Task: estimate the rev-vdW-DF2 result for the dissociation of Al(CH3)3* into Al(CH3)2* and CH3* on the Al-terminated RuAl(100) slab precovered by PF3 at 1.9 per nm² (1.07 nm² cell) (remark: this method missed its lab check on clean surfaces' barriers; an adsorbed state may be short-lived).
Answer: forward barrier E_a,fwd, referenced to the adsorbed reactant 0.75 eV

Task: estimate the r2SCAN+rVV10//rev-vdW-DF2 result for the reaction Rh(MeCp)(chd)* → Rh(cyclo[C(CH2)CHCHCHCH])(chd)* + H* on Rh(211) precovered with 11.2 H per nm² (1.78 nm² cell, chd: 1,3-cyclohexadiene) (remark: the same calculation in rev-vdW-DF2 missed its lab check on clean surfaces' barriers; an adsorbate's ring lies on the surface, and has nearly left its metal; the saddle has no imaginary mode on a rigid slab; the slab's lower magnetic state isn't used).
Answer: forward barrier E_a,fwd, referenced to the adsorbed reactant 0.71 eV

Q: What does optB88-vdW//rev-vdW-DF2 give for Ir(CH2CHCH2)(CO)3* → Ir(CH2CCH2)(CO)3* + H* on Ir(211) already carrying 7.7 × 10¹⁴ NH/cm² (1.82 nm² cell) (remark: the same calculation in rev-vdW-DF2 missed its lab check on clean surfaces' barriers; an adsorbed state may be short-lived; it may split as it lands; the barrier may be far too high, as the path may not begin at the reactant's lowest pose)?
A: The forward barrier E_a,fwd, referenced to the adsorbed reactant is 0.60 eV.

Task: estimate the rev-vdW-DF2 result for the reaction MoF6* → MoF5* + F* on Si-terminated Mo3Si(110) precovered with 5.2 I per nm² (1.35 nm² cell) (remark: this method missed its lab check on clean surfaces' barriers).
Answer: forward barrier E_a,fwd, referenced to the adsorbed reactant 0.41 eV

Task: estimate the optB88-vdW//rev-vdW-DF2 result for Al(CH3)I(ads) → AlI(ads) + CH3(ads) on Al-terminated ZrAl3-type ZrAl3(110) (remark: the same calculation in rev-vdW-DF2 missed its lab check).
Answer: forward barrier E_a,fwd, referenced to the adsorbed reactant 0.41 eV

Q: What does optB88-vdW//rev-vdW-DF2 give for the reaction (Cp)* → cyclo[CCHCHCHCH]* + H* on Si-terminated hexagonal MoSi2(10-11) (remark: the same calculation in rev-vdW-DF2 missed its lab check)?
A: The forward barrier E_a,fwd, referenced to the adsorbed reactant is 1.31 eV.

Task: estimate the optB88-vdW//rev-vdW-DF2 result for the reaction Co(acac)3* → Co(acac)2* + acac* on Si-terminated CoSi2(111) precovered with 6.1 H per nm² (1.49 nm² cell, acac: acetylacetonate) (remark: the same calculation in rev-vdW-DF2 missed its lab check on clean surfaces' barriers; DFT didn't follow the whole path).
Answer: forward barrier E_a,fwd, referenced to the adsorbed reactant 0.79 eV and energy of the activated complex relative to the reactant in the gas phase -0.11 eV

Q: What does r2SCAN+rVV10//rev-vdW-DF2 give for RuCl2(CO)3* → RuCl(CO)3* + Cl* on Ru/Si-terminated CsCl-type RuSi(110) with 4.1 I/nm² preadsorbed (0.97 nm² cell) (remark: the same calculation in rev-vdW-DF2 missed its lab check on clean surfaces' barriers)?
A: The forward barrier E_a,fwd, referenced to the adsorbed reactant is 0.89 eV.

Task: estimate the RPBE//rev-vdW-DF2 result for the reaction Ru(C2H5)Cp(CO)2* → Ru(CH3CH)Cp(CO)2* + H* on Ru(0001) precovered with 7.5 CO per nm² (1.59 nm² cell) (remark: the reactant is unbound in this method, so this means little).
Answer: forward barrier E_a,fwd, referenced to the adsorbed reactant 0.52 eV

Task: estimate the rev-vdW-DF2 result for the reaction CH3CCHC(CH2)O* → CH2C(O)CHC* + CH3* on Al-terminated Ni2Al3(10-11) (remark: this method missed its lab check).
Answer: forward barrier E_a,fwd, referenced to the adsorbed reactant 0.99 eV

Task: estimate the rev-vdW-DF2 result for Si3H8* → SiH3SiH2SiH2* + H* on Si-terminated tetragonal WSi2(112) with 14.5 preadsorbed Si atoms/nm² (1.24 nm² cell) (remark: this method missed its lab check on clean surfaces' barriers; the surface itself rearranges; the layer rearranges into a lower form than its reference; an adsorbed state may be short-lived; the barrier may be far too high, as the path may not begin at the reactant's lowest pose; the search may have missed a lower arrangement of the layer).
Answer: forward barrier E_a,fwd, referenced to the adsorbed reactant 0.63 eV

Task: estimate the rev-vdW-DF2 result for SiHCl3* → SiCl3* + H* on Co/Si-terminated CoSi(100) with 3.4 preadsorbed CO per nm² (1.17 nm² cell) (remark: this method missed its lab check on clean surfaces' barriers; an adsorbed state may be short-lived; an earlier saddle may be higher).
Answer: forward barrier E_a,fwd, referenced to the adsorbed reactant 0.52 eV